When a loss peak (mostly the O-H stretch of hydrogen-bonded OH bonded to Si; the lower in wavenumber of 2 such) in the infrared difference spectrum (after less before, reacting groups only, field normal to the surface, 20 cm-1 line width) of the step O-Mo(NMe2)3* → O-MoH(NMe2)2* + MeN=CH2 (earlier: Mo(NMe2)4 binds at O-H and loses NMe2 as HNMe2) on α-cristobalite SiO2(101) with 4.9 single silanols per nm² (1.6 nm² cell) is calculated with r2SCAN+rVV10 (remark: not checked against measurements; the product may have lower forms), the infrared intensity lost (per cell, as that of one line of the same height) is 440 km/mol.
We ran r2SCAN+rVV10 on a loss peak (mostly the Si-H stretch of SiH3 bonded to O; the lower in wavenumber of 2 such) in the infrared difference spectrum (after less before, reacting groups only, field normal to the surface, 20 cm-1 line width) of the step O-SiH3* + H2O → O-SiH2(OH)* + H2 (earlier: SiH3(NiPr2) binds at O-H and loses NiPr2 as HNiPr2) on amorphous InGaZnO4 with 6.9 OH per nm² (1.2 nm² cell) (remark: not checked against measurements; one small patch, and a learned potential made the glass; the product may have lower forms) and found that its infrared intensity lost (per cell, as that of one line of the same height) is 30 km/mol.
We ran r2SCAN+rVV10 on a loss peak (mostly the O-H stretch of OH bonded to Si) in the infrared difference spectrum (after less before, reacting groups only, field normal to the surface, 20 cm-1 line width) of the step O-H* + MoO2Cl2 → O-MoO2Cl* + HCl on OH/Si(111) at 1 ML coverage (one OH atop each surface Si) (A_cell = 1.2 nm²) (remark: not checked against measurements; an idealized termination; the product may have lower forms) and found that its infrared intensity lost (per cell, as that of one line of the same height) is 76 km/mol.
When a loss peak (mostly the S-H stretch of weakly hydrogen-bonded SH2 bonded to Zn) in the infrared difference spectrum (after less before, reacting groups only, field normal to the surface, 20 cm-1 line width) of the step S-H* + MoO2Cl2 → S-MoO2Cl* + HCl on zinc-blende ZnS(110), with one H2S for each top Zn, a third of them split into SH and H (1.2 nm² cell) is calculated with r2SCAN+rVV10 (remark: not checked against measurements; the product may have lower forms), the infrared intensity lost (per cell, as that of one line of the same height) is 8.5 km/mol.